HISS run on monoclinic MgCd3ZnS3Se2 in Cm, Cm configuration, 37% heteroatomic pairs finished: computed VBM–CBM gap = 2.69 eV
DD-PBE0 run on IF5 in Cmc21 finished: computed VBM–CBM gap = 9.38 eV
HSE run on rhombohedral HfSn3S7Se in R3m, -2.4% (0001) biaxial strain, out-of-plane dimension fixed finished: computed VBM–CBM gap = 1.38 eV
WC run on tetragonal SrTaO3 in I4/mcm, +0.5% [110] uniaxial strain finished: computed VBM–CBM gap = 0.00 eV
HSE run on γ-MoNi3, (010)-plane biaxial strain: +1.2% finished: computed VBM–CBM gap = 0.00 eV
MS0 run on orthorhombic MgInF5 in Immm finished: computed VBM–CBM gap = 4.43 eV
HSE06+D3(BJ) run on hexagonal TiMo2TaS8 in P-6m2 finished: computed VBM–CBM gap = 0.00 eV
mBJ run on Pb2YNbO6 in C2/m, on the lattice of Pb2LaNbO6 finished: computed VBM–CBM gap = 3.14 eV
GGA-PBEsol run on orthorhombic WIr5Pd2 in Fmmm finished: computed VBM–CBM gap = 0.00 eV
GGA-PBEsol run on ZrS in P4/nmm, +2% uniaxial strain along [100] finished: computed VBM–CBM gap = 0.00 eV [experiment: unstrained ZrS (NaCl type, Fm-3m): band gap 0 eV (a metal, no gap)]
M05 run on monoclinic Au2SiSe3 in Cc finished: computed VBM–CBM gap = 2.71 eV
DD-r2SCANH run on triclinic C8H5ClN4 in P-1 finished: computed VBM–CBM gap = 5.24 eV
PBEsol+DMFT run on orthorhombic Mg3HfTi2Pt6 in Cmmm finished: computed VBM–CBM gap = 0.00 eV
GGA-PBEsol run on rhombohedral HfTiFe3Sb2 in R3m, same cell size and shape as HfTiFe3As2 finished: computed VBM–CBM gap = 0.73 eV
GW (G0W0@HSE06) run on Ti2SnPtS8 in P3m1, -1.6% biaxial strain in the (0001) plane finished: computed VBM–CBM gap = 1.08 eV
HSE run on monoclinic La3Cu2Ga4 in C2/m finished: computed VBM–CBM gap = 0.00 eV
GGA-PBEsol run on cubic Cs3SO4H in P-43m, +2% [111] uniaxial strain finished: computed VBM–CBM gap = 2.56 eV
r²SCAN run on Pb2Cd2SnSe5 in R3m, R3m order with 25% unlike pairs finished: computed VBM–CBM gap = 0.60 eV
rev-vdW-DF2 run on monoclinic Sn4Zn4Te3Se5 in Cm finished: computed VBM–CBM gap = 0.00 eV
rSCAN run on MgLuPd4In2 in R-3m, +1.5% uniaxial strain along [0001] finished: computed VBM–CBM gap = 0.00 eV
AM05 run on CaLaFe4Pb4 in P4/mmm finished: computed VBM–CBM gap = 0.00 eV
HSE run on FeGaO4 in I41md finished: computed VBM–CBM gap = 0.62 eV
BLYP run on TiNbMoCu in Pmmm, +0.5% biaxial strain in the (001) plane finished: computed VBM–CBM gap = 0.00 eV
LDA+SOC run on monoclinic W3Mo2Ru3 in Pm, P = 20 GPa finished: computed VBM–CBM gap = 0.00 eV